Computed values

1. trigonal TiSi15C16(10-10) surface (P3m1): r2SCAN (remark: on the TiSi3C4 side of (10−10), C next to Ti, H to C and Ti) r²SCAN barrier height Eb for dissociative chemisorption of gaseous CH4 0.14 eV, r2SCAN activation energy for dissociation of adsorbed CH4 0.62 eV, CH4 dissociation TS energy (r2SCAN) 0.14 eV
2. trigonal Nd4O5Se(01-12) surface (P-3m1): r2SCAN (remark: on (01−12), C next to Nd, H to Nd and O) r²SCAN barrier height Eb for dissociative chemisorption of gaseous CH4 0.52 eV, r2SCAN activation energy for dissociation of adsorbed CH4 0.72 eV, CH4 dissociation TS energy (r2SCAN) 0.52 eV
3. monoclinic CoNi23Ga12Sb12(100) surface (C2/m): r2SCAN (remark: on the Ga side of (100), C next to Co, H to Co and Ni) r²SCAN barrier height Eb for dissociative chemisorption of gaseous CH4 0.73 eV, r2SCAN activation energy for dissociation of adsorbed CH4 0.79 eV, CH4 dissociation TS energy (r2SCAN) 0.73 eV, DFT-r2SCAN energy of side-by-side CH4 dissociation products 0.52 eV
4. triclinic Rh5Bi8(100) surface (P-1): r2SCAN (remark: on (100), next to Rh) r²SCAN barrier height Eb for dissociative chemisorption of gaseous CH4 0.33 eV, r2SCAN activation energy for dissociation of adsorbed CH4 0.66 eV, CH4 dissociation TS energy (r2SCAN) 0.33 eV, DFT-r2SCAN energy of side-by-side CH4 dissociation products 0.15 eV